HSE06 run on cubic Sc2O3, complex of fluorine replacing oxygen and magnesium replacing scandium finished: transition level above valence band (+1/0) = 0.45 eV, transition level below conduction band (+1/0) = 5.25 eV
r2SCAN+rVV10 run on H5As3O10(01-1) (P-1), outermost layer half a plane of H, subsurface H and O finished: outer atoms move out from slab middle (H) = -1.04 Å
r2SCAN run on TiO2 (I41/amd), Sn migration by the vacancy mechanism, anatase, on Ti's site, paired with a vacancy of Ti, charge -4 (remark: The r2SCAN search in 96 sites also met a path whose top is at only about 2.1 eV) finished: migration barrier (in all three dimensions) = 2.55 eV, top of the highest hop in which the guest moves = 2.55 eV
HSE06 run on α-quartz SiO2 (P3221), B on Si's site next to Zr on Si's site finished: binding energy (positive if they attract) (Fermi level at mid-gap) = 0.31 eV, binding energy (positive if they attract) (Fermi level at the conduction band's bottom) = 0.03 eV, binding energy (positive if they attract) (between neutral defects) = 0.48 eV
r2SCAN with HSE06 band edges run on FeSbSe (P21/c), iodine replacing selenium finished: emission width at 300 K (hole capture at charge 0) = 0.20 eV
r2SCAN run on Sc3Zr2Co2(20-1) (C2/m), outermost layer Zr, subsurface Sc finished: surface energy = 1.6 J/m²
r2SCAN run on MgCu2-type ZrW2(111), outermost layer half a plane of W, subsurface Zr finished: tensile surface stress averaged over directions = 2.0 N/m
r2SCAN+rVV10 with HSE06 band edges run on Au3NbTe4 (P-43m), nitrogen replacing tellurium, in the growth limit that most favours this defect finished: formation energy with Fermi level in mid gap = 2.98 eV